Simulation summary

## Fe1 Ir2 Rh1 (I4̄m2, tetragonal), under 2 GPa pressure
HSE06 results
computed bandgap energy: 0.00 eV

## C1 Ge1 Si6 (P3m1, trigonal), biaxial ε∥ = +1%, (0001) plane
PBEsol results
computed bandgap energy: 0.00 eV

## Co4NiPtGa6 (I4/mmm), at 15 GPa
HSE06 results
computed bandgap energy: 0.00 eV

## Br2 Se2 Ti1 (C2/m, monoclinic), constrained to the ZrSe₂Br₂ lattice
HSE06+D3 results
computed bandgap energy: 1.77 eV

## hexagonal cadmium(II) sulfide, +3% uniaxial deformation along [0001]
DD-r²SCANH results
computed bandgap energy: 2.43 eV
experiment: unstrained CdS (P63mc): band gap 2.4 eV (bulk)

## Mg1 Sc2 Se2 Te2 (P1, triclinic)
HSE06 results
computed bandgap energy: 2.44 eV

## Be2 Ge2 P3 Sb1 (C2, monoclinic), constrained to the Be₂Ge₂P₃As lattice
r²SCAN+rVV10+SOC results
computed bandgap energy: 0.41 eV

## Mo1 N4 V3 (P6̄m2, hexagonal)
PBEsol+DMFT results
computed bandgap energy: 0.00 eV